| crystal | space group | theory | result |
|---|---|---|---|
| EuCs₃P₂S₈ | No. 4 | r2SCAN+rVV10 | mean Bader basin volume (Cs) 37.0 Å³; mean Bader basin volume (Eu) 18.3 Å³; mean Bader basin volume (P) 9.8 Å³; mean Bader basin volume (S) 31.4 Å³ |
| Pb₃K₂Cl₈ | No. 12 | r2SCAN+rVV10 | mean Bader basin volume (K) 21.8 Å³; mean Bader basin volume (Pb) 24.3 Å³; mean Bader basin volume (Cl) 35.9 Å³ |
| AuAgMgY | No. 216 | DFT-r2SCAN | mean Bader basin volume (Y) 15.2 Å³; mean Bader basin volume (Mg) 6.9 Å³; mean Bader basin volume (Ag) 27.7 Å³; mean Bader basin volume (Au) 33.1 Å³ |
| AuYEuTe₃ | No. 63 | r2SCAN+rVV10 | mean Bader basin volume (Eu) 21.9 Å³; mean Bader basin volume (Y) 16.1 Å³; mean Bader basin volume (Au) 25.4 Å³; mean Bader basin volume (Te) 37.7 Å³ |
| C₁₃H₈ClNO₃ | No. 2 | r2SCAN+rVV10 | mean Bader basin volume (C) 9.6 Å³; mean Bader basin volume (H) 6.9 Å³; mean Bader basin volume (O) 15.8 Å³; mean Bader basin volume (N) 7.1 Å³; mean Bader basin volume (Cl) 30.2 Å³ |
| WMo | P4/nmm | DFT-r2SCAN | mean Bader basin volume (W) 16.3 Å³; mean Bader basin volume (Mo) 15.2 Å³ |
| Zn₁₁Pr₃ | No. 71 | DFT-r2SCAN | mean Bader basin volume (Pr) 21.1 Å³; mean Bader basin volume (Zn) 18.1 Å³ |
| VOF₂ | No. 1 | r2SCAN+U | mean Bader basin volume (V) 7.0 Å³; mean Bader basin volume (O) 14.9 Å³; mean Bader basin volume (F) 13.7 Å³ |
| Mn₄WNb₅ | No. 123 | DFT-r2SCAN | mean Bader basin volume (Nb) 14.3 Å³; mean Bader basin volume (W) 18.5 Å³; mean Bader basin volume (Mn) 14.5 Å³ |
| Cu₂AcPbF₈ | No. 82 | r2SCAN+U | mean Bader basin volume (Pb) 20.0 Å³; mean Bader basin volume (Cu) 13.3 Å³; mean Bader basin volume (Ac) 20.6 Å³; mean Bader basin volume (F) 15.0 Å³ |
| RuTm₂B₆ | No. 55 | DFT-r2SCAN | mean Bader basin volume (Tm) 12.4 Å³; mean Bader basin volume (Ru) 14.4 Å³; mean Bader basin volume (B) 8.9 Å³ |
| HfKCsSe₃ | No. 15 | r2SCAN+rVV10 | mean Bader basin volume (Cs) 40.9 Å³; mean Bader basin volume (K) 22.2 Å³; mean Bader basin volume (Hf) 14.9 Å³; mean Bader basin volume (Se) 42.1 Å³ |